{"formula": "amorphous SiO₂ surface with an OH density of 4.1 nm⁻²", "case": "reaction O-H* + RuCp2 → O-Ru(C5H5)* + CpH (RuCp2 = bis(cyclopentadienyl)ruthenium) at a full inhibitor layer of bis(dimethylamino)dimethylsilane (bound by SiMe2(NMe2)2 + H* → SiC4H12N* + C2H7N; 2.1 per nm²), lateral cell area 1.45 nm², under 10 Pa of gas", "xc": "transition-state theory on optB88-vdW//r2SCAN+rVV10", "remark": "not checked against measurements; an unconfirmed saddle; one patch of a glass that a learned potential made; the slab has a lower form; with estimated vibrations", "activation energy for reaction out of the adsorbed state from the Arrhenius equation at 250 °C [eV]": 2.26, "log10 of the rate constant from the adsorbed state in s⁻¹ at 250 °C": -10.2, "log10(k_rev/s⁻¹) at 250 °C": 7.3, "log10 of the reaction probability at 250 °C": -18.5}
{"formula": "a-InGaZnO₄", "case": "O atom (bonded to 2 In and 1 Ga; 2.94 Å from the defect) at an O vacancy (charge 0; the missing O was bonded to 1 In and 3 Zn; nearest metals Zn at 1.6 Å, Zn at 1.8 Å, In at 1.9 Å, Zn at 2.5 Å and Ga at 3.3 Å)", "xc": "LAK on r2SCAN geometries", "remark": "such values missed their lab check; a learned potential made the glass", "C_Q(¹⁷O) [MHz]": 4.35}